First-principles data

ThSiTe [I4/mmm] was studied in r²SCAN+rVV10, where its crystal density equals 8.08 g cm⁻³, its formation energy with respect to competing phases equals 30 meV atom⁻¹, its crystal binding energy relative to isolated atoms equals 5.58 eV/atom and its total DOS at the Fermi energy equals 0.20 per eV per atom. In experiments on ThSiTe (tetragonal, P4/nmm), the density is 7.97 g/cm³ (powder, directly measured).
strontium pyrotantalate (Sr$_{2}$Ta$_{2}$O$_{7}$) [Fd-3m] was studied in r2SCAN, where its enthalpy of formation equals -3.27 eV/atom.